DFT results

| Crystal | System | Theory | Remark | Modification-induced shift of the top electron barrier height relative to the unmodified interface [eV] |
|---|---|---|---|---|
| (001)-oriented polar orthorhombic Hf0.5Zr0.5O2 (space group Pca2_1) between short-circuited (110)-oriented molybdenum electrodes | 8 cation planes, ordered alloy, bcc Mo strained to fit the film, single-domain abrupt model, P vs cubic fluorite, top-interface electrode layer of W instead of Mo, P↑ toward the top | RPBE on r²SCAN+rVV10 geometries | not checked against measurements | 0.47 |